Calculated properties

gas-phase reaction of HfCl4 with HN(CH3)2 to form Hf(N(CH3)2)Cl3 by proton transfer and HCl elimination
functional: ωB97M-V//ωB97X-D3(BJ)
remark: this method missed its lab check on activation energies; the saddle lies below the separated products
298 K activation enthalpy for the singlet channel measured from the separated-reactant asymptote: 54.9 kJ/mol

gas-phase abstraction Ru(CH2CHCH2)2(cod) + CH3 → Ru(cyclo[CH2CH2CHCHCH2CHCHCH])(CH2CHCH2)2 + CH4, cod: 1,5-cyclooctadiene
functional: PW6B95-D3(BJ)//ωB97X-D3(BJ)
remark: the same calculation in ωB97M-V missed its lab check on activation energies
ΔH‡(298 K) relative to separated reactants on the doublet surface: 23.1 kJ/mol

the gas-phase ligand exchange MoCp(CO)2(NO) + Al(CH3)3 → Mo(CH3)(CO)2(NO) + Al(CH3)2Cp
functional: PW6B95-D3(BJ)//ωB97X-D3(BJ) (ωB97X-V for some structures)
remark: not checked against measurements; the saddle lies below the separated products
298 K activation enthalpy for the singlet channel measured from the separated-reactant asymptote: 183.7 kJ/mol

gas-phase reaction GaFI2 + HI → GaI3 + HF
functional: ωB97M-V//ωB97X-D3(BJ)
remark: this method missed its lab check on activation energies
298 K activation enthalpy for the singlet channel measured from the separated-reactant asymptote: -9.7 kJ/mol

gas-phase reaction TiI4 + PH3 → Ti(PH2)I3 + HI
functional: r²SCAN-D4//ωB97X-D3(BJ)
remark: the same calculation in ωB97M-V missed its lab check on activation energies
298 K activation enthalpy for the singlet channel measured from the separated-reactant asymptote: 137.0 kJ/mol

exchange reaction GeH2Cl2(g) + BH3(g) → GeH3Cl(g) + BH2Cl(g)
functional: PBE0-D3(BJ)//ωB97X-D3(BJ)
remark: not checked against measurements
298 K activation enthalpy for the singlet channel measured from the separated-reactant asymptote: 15.2 kJ/mol

gas-phase silylation TaH3Cp2 + Si2H6 → TaH2(SiH3)Cp2 + SiH4
functional: ωB97M-V//ωB97X-D3(BJ)
remark: not checked against measurements
298 K activation enthalpy for the singlet channel measured from the separated-reactant asymptote: 182.4 kJ/mol

Ru(CH2CHCH2)2 + CH3OH → RuH(CH2CHCH2)2(CH3O) (gas phase, oxidative addition)
functional: PW6B95-D3(BJ)//ωB97X-D3(BJ)
remark: the same calculation in ωB97M-V missed its lab check on activation energies
298 K activation enthalpy for the singlet channel measured from the separated-reactant asymptote: 32.5 kJ/mol

exchange reaction WF6(g) + In(CH3)3(g) → W(CH3)F5(g) + In(CH3)2F(g)
functional: PBE0-D3(BJ)//ωB97X-D3(BJ) (ωB97X-V for some structures)
remark: not checked against measurements
298 K activation enthalpy for the singlet channel measured from the separated-reactant asymptote: 53.9 kJ/mol

gas-phase oxidative addition Ir(EtCp)(CO) + CH3CH2I → Ir(C2H5)(EtCp)I(CO)
functional: r²SCAN-D4//ωB97X-D3(BJ)
remark: the same calculation in ωB97M-V missed its lab check on activation energies; strong spin-orbit coupling is left out; backside and radical paths weren't searched
298 K activation enthalpy for the singlet channel measured from the separated-reactant asymptote: -43.2 kJ/mol

gas-phase reaction WO2ClF + HF → WO2F2 + HCl
functional: PBE0-D3(BJ)//ωB97X-D3(BJ)
remark: the same calculation in ωB97M-V missed its lab check on activation energies
298 K activation enthalpy for the singlet channel measured from the separated-reactant asymptote: 27.2 kJ/mol

exchange reaction SnCl2(g) + GeH4(g) → SnHCl(g) + GeH3Cl(g)
functional: CCSD(T)//ωB97X-D3(BJ)
remark: not checked against measurements; its basis overbinds saddles with such heavy atoms, so the barrier is probably too low
298 K activation enthalpy for the singlet channel measured from the separated-reactant asymptote: 97.2 kJ/mol

exchange reaction SiH2(CH2CH3)(N(CH3)2) (g) + Zn(C2H5)2 (g) → SiH(CH2CH3)2(N(CH3)2) (g) + ZnH(C2H5) (g)
functional: PW6B95-D3(BJ)//ωB97X-D3(BJ)
remark: not checked against measurements
298 K activation enthalpy for the singlet channel measured from the separated-reactant asymptote: 72.9 kJ/mol

the gas-phase protolysis MoO2I2 + H2O2 → MoO2(OOH)I + HI
functional: CCSD(T)//ωB97X-D3(BJ)
remark: the same calculation in ωB97M-V missed its lab check on activation energies; its basis overbinds saddles with such heavy atoms, so the barrier is probably too low
298 K activation enthalpy for the singlet channel measured from the separated-reactant asymptote: 42.4 kJ/mol

the gas-phase oxidative addition MoHCp(CO)2 + CH3CH2I → MoH(C2H5)CpI(CO)2
functional: r²SCAN-D4//ωB97X-D3(BJ)
remark: the same calculation in ωB97M-V missed its lab check on activation energies; backside and radical paths weren't searched
298 K activation enthalpy for the singlet channel measured from the separated-reactant asymptote: 6.1 kJ/mol

gas-phase reaction SiH2I2 + HN(CH3)2 → SiHI2N(CH3)2 + H2
functional: PBE0-D3(BJ)//ωB97X-D3(BJ)
remark: the same calculation in ωB97M-V missed its lab check on activation energies
298 K activation enthalpy for the singlet channel measured from the separated-reactant asymptote: 97.6 kJ/mol